Crystal & Space group & System & Method & Remark & Result & experiment \\
\hline
SnSi2O6 & C2/c & - & HSE06 & - & calculated Eg (direct) 5.36 eV; calculated band gap including spin-orbit coupling 5.30 eV; D_calc 4.10 g/cm3; formation energy ΔEcp relative to the most competing phases 62 meV per atom & - \\
tetragonal barium dioxide(001) slab & I4/mmm & - & r2SCAN+U+rVV10 & - & γ_surf 0.49 J/m² & - \\
BaYGaTaN3 & P21/m & - & r2SCAN & - & surface energy γ of the lowest-energy face in its most stable termination 0.43 J/m²; WF of the most easily formed facet in its most stable termination 0.86 eV & - \\
Ag3SbSe4 & I-42m & - & HSE06 with spin-orbit coupling & - & Eg,dir − Eg (HSE06+SOC) 0.00 eV; HSE06 energy gap without minus with spin-orbit interaction 0.09 eV & - \\
Sc4Hf3S12 (scandium hafnium sulfide) & C2/m & - & evGW0 & - & calculated E_gap 2.68 eV & - \\
Rb3Pd9Ge4Si2 & Cm & - & r2SCAN & - & cell volume per atom 19.1 Å3/atom & - \\
RbSn2As2 & C2/m & - & r2SCAN+rVV10 & - & D_calc 5.36 g/cm3; formation energy ΔEcp relative to the most competing phases 28 meV per atom; cohesive energy of the solid 3.13 eV atom⁻¹; total DOS at the Fermi energy 0.16 per eV per atom & - \\
Li9Zn7N8 (lithium zinc nitride) & F-43m & neutral vacant N site, in the nitrogen-rich limit & r2SCAN & - & defect formation energy 0.25 eV & - \\
In2CrTe4 (indium chromium telluride) & P-3m1 & - & r2SCAN+rVV10 & the magnetic order is undecided & largest atomic magnetic moment 3.73 μB; volume magnetization μ0M 0.20 T; magnitude of the spin polarization at the Fermi level 67 %; energetic preference for ferromagnetism over the lowest-lying alternative ordering 0.0 meV per magnetic atom & - \\
Ba2ZnS3 (barium zinc sulfide) & Pnma & - & r2SCAN & - & D_calc 4.49 g/cm3; formation energy ΔEcp relative to the most competing phases -15 meV per atom; cohesive energy of the solid 4.35 eV atom⁻¹ & density = 4.52 g/cm³ (orthorhombic, calculated from lattice parameters) \\
titanium(IV) sulfide & C2/m & - & r2SCAN+rVV10 & - & formation energy from the elements -1.45 eV atom⁻¹ & TiS2 (hexagonal, P-3m1): formation enthalpy = -407.1 kJ/mol (298 K) \\
Ca4Ta2O9 (calcium tantalum oxide) & P-3c1 & - & G₀W₀@r2SCAN & - & calculated difference between the direct and fundamental G0W0 band gaps without excitonic effects 0.00 eV & - \\